Calculated properties

crystal & symmetry & case & theory & remark & result \\
\hline
atomic F adsorbed on GaN(0001), with three Cl for every four top Ga atoms & - & coverage 0.95 per nm² & r²SCAN+rVV10 & the slab has an unscreened polarization field; at best metastable, as a reacted form is lower in r2SCAN+rVV10 & deformation energy of the surface 1.50 eV; interaction energy of the deformed adsorbate and surface -4.03 eV; nonlocal dispersion term of the adsorption energy -0.08 eV; zero-point energy change on adsorption 0.06 eV; highest harmonic wavenumber of the adsorbate 608 cm-1 \\
vanadium mononitride (VN) & P-6m2 & interstitial Cu (Cu_i) & DFT (r2SCAN) & not checked against measurements & solution energy (against bulk Cu) 8.69 eV \\
the gas-phase reaction GaMe2(OSiMe3) → GaMe2 + OSiMe3 & - & - & a collision-limit estimate on ωB97M-V//PBE0-D3(BJ) & not checked against measurements & log10 of an upper bound on the high-pressure rate constant in s⁻¹ (200 °C) -33.0; log10 of an upper bound on the high-pressure rate constant in s⁻¹ (300 °C) -23.9; log10 of an upper bound on the high-pressure rate constant in s⁻¹ (400 °C) -17.5 \\
2D NbOCl2 (monolayer, NbOI2 prototype) & - & at +2% strain along the metal-oxygen chain axis with the other axis held, uniform polarization reversal at fixed lattice & HSE06 on r²SCAN+rVV10 geometries & not checked against measurements; not at this method's own saddle & switching barrier 124.89 meV per 8-atom cell \\